Computed values

Calculations on K on Al's site in wurtzite AlN [P63mc] (net spin 0 μB at charge +2 and 1 μB at charge +1) with HSE06 + one-dimensional multiphonon theory (remark: the spin is unsure; may be a broken-symmetry spin state; the carrier changes its orbital on the way; such values missed their lab check badly, and real capture can be far faster) yield a direct multiphonon capture cross-section at 300 K (hole capture at charge +1) of 5.2e-18 cm², a direct multiphonon capture cross-section at 150 K (hole capture at charge +1) of 7.1e-19 cm², a direct multiphonon capture cross-section at 450 K (hole capture at charge +1) of 1.2e-17 cm², a direct multiphonon capture coefficient at 300 K (hole capture at charge +1) of 4.9e-11 cm³/s and an activation energy of the capture cross-section near 300 K (hole capture at charge +1) of 0.06 eV.

With DD-r²SCAN + one-dimensional multiphonon theory with HSE06 coupling, we obtain for Fe incorporated on the Si sublattice in 3C-silicon carbide [F4̄3m] (net spin 4 μB at charge 0 and 5 μB at charge -1) (remark: from an extrapolated curve; other routes probably dominate; such values missed their lab check badly, and real capture can be far faster) a direct multiphonon capture cross-section at 300 K (hole capture at charge -1) of 3.2e-17 cm².

Calculations on Mn incorporated on the Y sublattice in cubic yttrium oxide (on the Y site with 6 O neighbours at a mean 2.28 Å, net spin 3 μB at charge +1 and 4 μB at charge 0) with DD-r²SCAN + one-dimensional multiphonon theory with HSE06 coupling (remark: the carrier changes its orbital on the way; the host also self-traps holes; such values missed their lab check badly, and real capture can be far faster) yield a direct multiphonon capture cross-section at 300 K (hole capture at charge 0) of 4.4e-18 cm².

With HISS + one-dimensional multiphonon theory with HSE06 coupling, we obtain for the O vacancy neighboring N incorporated on the O sublattice in alpha-alumina [R3̄c] (net spin 1 μB at charge 0 and 0 μB at charge -1) (remark: such values missed their lab check badly, and real capture can be far faster) a direct multiphonon capture cross-section at 300 K (electron capture at charge 0) of 4e-21 cm².